compound  space group  case  functional  remark  result
BaV2O6  C2/m  (010) surface, 7.5 Å film  PBEsol  -  valence band maximum below the vacuum level 6.72 eV
Hf-In compound Hf3In4  P4/mbm  (100) face, t_film = 15.2 Å  HSE12  -  electronic DOS in a window of about ±0.2 eV centered on the Fermi energy 0.625 states/eV per atom
copper niobium oxide Cu3Nb2O8  P-1  (010) face, t_film = 4.8 Å  r2SCAN  not the ground state  total magnetic moment per atom 0.23 μB per atom
ordered Hf0.8Zr0.2Co(101) surface  P4/mmm  t_film = 9.2 Å  r2SCAN  -  ⟨d_NN⟩ 2.613 Å; film thickness t from the outermost nuclear positions 8.346 Å; shortest nearest-neighbor distance 2.486 Å
GaAlIn2Se3Te  Pm  -  MACE-MPA-0+D3(BJ) (machine-learned potential)  -  mean atomic volume 28.7 Å³ per atom
iridium nitride IrN2  P21/c  oxygen dopant on a nitrogen site (site 2 of 2), 1 in every 24 substituted  PBEsol  -  calculated widest band gap in the vicinity of the Fermi level 0.333 eV; calculated E_LUMO − E_HOMO 0.000 eV
hafnium titanium niobium nitride HfTi4NbN6  P4mm  neutral niobium-on-titanium antisite (site 1 of 4), supercell size: 48 atoms, reference: pure elements  PET-OMat-S (machine-learned potential)  -  ΔE_f 1.48 eV
tantalum iron boride TaFeB4  P6/mmm  -  PBEsol  -  formation energy from the elements -0.48 eV per atom